| Formula | Case | Theory | Remark | Shortest Al-Ru distance from the solute [Å] | Shortest Al-Si distance from the solute [Å] | Shortest Al-Ti distance from the solute [Å] | Bader charge of the Al solute [e] | Voronoi volume of the Al solute [Å³] |
|---|---|---|---|---|---|---|---|---|
| Al substituting for Si at the coincidence interface of C54 TiSi2(001) with Ru(0001) | most stable site, one solute atom per 0.79 nm², matched at 1:3 surface cells, rotated by 29.9°, Ru strained by 2% and 1.4%, with a the shortest axis and c the longest | DFT-r2SCAN | an idealized interface, with no sites tried inside the Ru | 2.53 | 2.58 | 2.66 | 1.53 | 13.9 |